PET-OMAD-S (machine-learned potential) gives Y6P2Sb3As in Cm a transverse speed of sound in a polycrystal of 2.781 km/s and an elastic Debye temperature of 312.7 K.
HSEsol predicts that Cd substituting for Sb (site 3 of 3) in La4Ni3Sb8 in Fmm2 (1 in 16) has a density of states within about 0.4 eV of the Fermi level of 0.386 states/eV per atom.
DFT-r2SCAN gives a neutral Al vacancy in TiRu4NiAl2 in R-3m (32-atom cell) a density of states within about 0.4 eV of the Fermi level of 0.818 states/eV per atom.
DFT-PBEsol predicts that a Cu atom occupying a Ge lattice site in ilmenite-type zinc metagermanate (substituted fraction x = 1/8) has a net spin moment of the cell of 1 μB and a largest spin moment on one atom of 0.453 μB.
DFT-PBEsol gives neutral Ga on the Pd site in MnPd2Ga in P4/mmm (32-atom supercell) a mean outward shift of the defect site's first shell of neighbours of -0.003 Å and a largest shift of a host atom of 0.104 Å.
DFT-PBEsol gives the (001) surface of Ca2LaSbO6 in P21/c (16.5 Å film) (remark: doubtful: the cells may differ in a second way, such as a distortion that only some of them made, so their differences needn't come from the stated change) a surface energy of 1.26 J/m².
DFT (LDA) gives a (100) slab of LaSnSe in I4/mmm (film 8.4 angstroms in thickness) a density of states within about 0.2 eV of the Fermi level of 0.604 states/eV per atom.
PBEsol+SOC predicts that the (11-20) surface of GdGa2 in P6/mmm (4.2 Å film) has a density of states within about 0.2 eV of the Fermi level of 1.227 states/eV per atom, a largest spin moment on one atom of 6.814 μB and a largest orbital moment on one atom, in size of 0.137 μB.
DFT-PBEsol gives Ag4AlGa3S8 in C2 (remark: doubtful: it relaxed to a cell whose proportions differ from the given one's by over 8%) a formation energy of -0.58 eV per atom.
DFT-PBEsol predicts that a (110) film of TiVO4 (about 14 Å thick ({112} on the underlying tetragonal axes)) has a lattice constant a of 5.288 Å, a lattice constant b of 5.388 Å, a mean distance to the nearest neighbour of 1.816 Å and a height between the outermost atoms of 13.39 Å.
DFT-PBEsol gives a neutral native Te interstitial in CaIn2SnTe4 in P2/m (32-atom supercell) a density of states within about 0.4 eV of the Fermi level of 0.374 states/eV per atom.
DFT-HSE06 gives a neutral N vacancy (site 2 of 3) in ScAl5N6 in P-4m2 (48-atom cell) (remark: doubtful) a net spin moment of the cell of 0.500 μB and a largest spin moment on one atom of 0.036 μB.
DFT-r2SCAN predicts that neutral interstitial He in PtAl8 in I4/mmm (27-atom supercell, Al-rich conditions) has a formation energy of 3.96 eV.
DFT-PBEsol predicts that a neutral Zn vacancy in CaAg2Zn2 in I4/mmm (25-atom cell, chemical potentials of the pure elements) has a formation energy of 0.88 eV.
DFT-r2SCAN gives an As atom occupying a Se lattice site (site 3 of 3) in Cd5ZnS3Se3 in R3 (substituted fraction x = 1/12) a net spin moment of the cell of 1 μB and a largest spin moment on one atom of 0.280 μB.
M06-SX gives Ta2TiSi3C6 in P3m1 a density of states within about 0.4 eV of the Fermi level of 0.194 states/eV per atom.
DFT-r2SCAN gives a neutral Pt-on-Ta antisite in TaMoCo4Pt2 in Amm2 (32-atom cell) a mean outward shift of the defect site's first shell of neighbours of -0.009 Å and a largest shift of a host atom of 0.056 Å.
DFT-r2SCAN gives In2Ga3AlP4Sb2 in Cm a density of 4.646 g/cm³, a mean distance to the nearest neighbour of 2.447 Å, a lattice constant a of 21.32 Å, a lattice constant b of 4.128 Å, a lattice constant c of 7.169 Å and a β of the conventional cell of 109.3 °.
DFT-r2SCAN predicts that Al3BP4 in Cm has an elastic Debye temperature of 635.4 K.
r²SCAN+rVV10 predicts that MnSnSe4 in P2/m has a magnetic moment of 0.49 μB per atom.
DFT-r2SCAN predicts that a neutral Hf vacancy in Hf2TaGe6 in C222 (36-atom supercell) has a density of states within about 0.4 eV of the Fermi level of 0.317 states/eV per atom.
TASK gives the (010) surface of AgSn2Bi in P21/m (13.0 Å film) a density of states within about 0.2 eV of the Fermi level of 0.523 states/eV per atom.
DFT-r2SCAN gives In5GaSb6 in Pmm2 a lattice constant a of 4.577 Å, a lattice constant b of 13.80 Å and a lattice constant c of 6.489 Å.
MS2 gives Mg3HgTe3Se in R3m (remark: doubtful: it includes the strain energy of another functional's geometry) a formation energy of -0.82 eV per atom.
DFT-PBEsol predicts that RuPdZnGa in F-43m has a density of states within about 0.2 eV of the Fermi level of 0.346 states/eV per atom, a mean Fermi velocity of 6.185 10⁵ m/s, a shear modulus (Hill average) of 87.32 GPa, a Young's modulus (Hill average) of 228.5 GPa, an elastic constant C11 of 285.1 GPa and an elastic constant C12 of 155.3 GPa.
DFT-HSE06 gives a (100) slab of BaZnO2 (barium zincate) in Pna21 (film 9.5 angstroms in thickness) a calculated smallest direct gap of 2.766 eV.
DFT-r2SCAN predicts that MoSi2-type Au2Al has a lattice constant a of 3.336 Å and a lattice constant c of 8.827 Å.
DFT (LDA) gives the (0001) surface of Ba3RuN3 in P63/m (5.5 Å film) (remark: doubtful: it includes the strain energy of another functional's geometry) a surface energy of 0.78 J/m².
SevenNet-0+D3(BJ) (machine-learned potential) gives neutral S on the Te site (site 1 of 6) in Mg2Zn5STe6 in R3m (42-atom cell, chemical potentials of the pure elements) a formation energy of -1.25 eV.
SevenNet-l3i5 (machine-learned potential) gives the (110) surface of Rh5Ni in P4/mmm (5.7 Å film) a surface energy of 1.93 J/m².
PET-OMat-S (machine-learned potential) gives a neutral Hf vacancy in HfZrMoZn in F-43m (32-atom cell, chemical potentials of the pure elements) a formation energy of 3.16 eV.
N12-SX gives a (010) slab of Mg3SSe2 in Cc (film 6.2 angstroms in thickness) an ionization energy of 6.39 eV.